Calculated properties

With DFT-r2SCAN, we obtain for EuRhGe3 in I4mm an electrons per atom (filled shells, Ge 4s) of 1.4, a band centre from the Fermi level (filled shells, Ge 4s) of -8.53 eV, an electrons per atom (filled shells, Ge 4p) of 2.5 and a band centre from the Fermi level (filled shells, Ge 4p) of -3.36 eV.